compound, space group, system, functional, remark, result
CaYS2, P4/mmm, -, PET-OMat-S (machine-learned potential), without LO-TO splitting, highest zone-center phonon frequency 290 cm⁻¹
rhombohedral TiZr3S8, "R-3m, rhombohedral", -, GW (G0W0@r²SCAN), -, computed smallest direct gap 1.564 eV
monoclinic Ta2Ti4C5, "C2/m, monoclinic", -, DFT-PBEsol, -, density of states within about 0.4 eV of the Fermi level 0.323 states/eV per atom
hexagonal TiHfN2, "P6_3/mmc, hexagonal", "neutral Hf-on-Ti antisite, 32-atom cell", WC, -, density of states within about 0.4 eV of the Fermi level 0.142 states/eV per atom
CoCuAl2, Fm-3m, "(110) surface, 10.2 Å film", r²SCAN+rVV10, -, computed band gap 0.0 eV
orthorhombic GaTlO2, "Ima2, orthorhombic", "(010) surface plane, 12.0 Å film", DFT (LDA), -, computed band gap 2.1 eV
In2NAs, Pmc21, "(110) surface, 10.1 Å film", DFT-HSE06, doubtful: it includes the strain energy of another functional's geometry, surface energy 0.5 J/m²
orthorhombic TiPd3La2Ge4, "C222, orthorhombic", "Cd atom occupying a Pd lattice site (5-fold site), 1 in 9", DFT-r2SCAN, -, substitution energy 1.5 eV
tetragonal Al5Ni2Ta, "I4/mmm, tetragonal", "(100) surface plane, 9.8 Å film", DFT-HSE06, -, computed band gap 0.0 eV
monoclinic Sn5La2, "P2/m, monoclinic", "Hf atom occupying a La lattice site (12-fold site), 1 in 8", PET-OMAD-S (machine-learned potential), -, substitution energy 1.9 eV
KSrBrI2, Cmcm, -, DFT-r2SCAN, -, computed widest gap near the Fermi level 4.317 eV; computed gap between filled and empty levels 4.317 eV
Ge2S2SeTe, Pm, -, r²SCAN+D3(BJ), -, lattice constant a 6.285 Å; lattice constant b 3.406 Å; lattice constant c 6.405 Å; density 5.038 g/cm³; mean distance to the nearest neighbour 2.454 Å; mean distance from Ge to its 6 nearest neighbours 2.564 Å